compound  space group  case  functional  remark  mean lattice thermal conductivity in r2SCAN+U at 300 K [W/(m K)]  lattice thermal conductivity in its worst direction at 300 K by the Boltzmann equation in r2SCAN+U [W/(m K)]  ratio of the best direction's lattice thermal conductivity to the worst's at 300 K by the Boltzmann equation in r2SCAN+U
CuMn<sub>2</sub>O<sub>4</sub> (copper manganese oxide)  P4<sub>3</sub>32  temperature: 300  Boltzmann equation in r²SCAN+U  without scattering by spins  5.43  5.43  1.00